{"formula": "Sc4Ti2MgZnN2", "sg": "I4/mmm, no. 139", "xc": "PET-OMat-S (machine-learned potential)", "remark": "doubtful: the cell and its end members may not have kept one structure", "ΔE_mix vs. P4/mmm Sc2TiZnN and P4/mmm Sc2TiMgN [meV atom⁻¹]": 9.446}